DFT results

At the r²SCAN+rVV10 level, CsLi3Si4O10 (space group C2/m) shows a G of 38 GPa and a Young's modulus E of 96 GPa.
According to DFT-r2SCAN, Zr4Mn3Fe3Si2 (zirconium manganese iron silicide) (space group P-6m2, hexagonal) has a G of 95 GPa and a Young's modulus E of 224 GPa.
At the r²SCAN+rVV10 level, LiGaS2 (lithium gallium sulfide) (space group I-42d, tetragonal) shows a G of 24 GPa and a Young's modulus E of 62 GPa.
According to DFT-r2SCAN, Cs2K2ZnIn2As4 (space group Pccm) has a G of 9 GPa and a Young's modulus E of 24 GPa.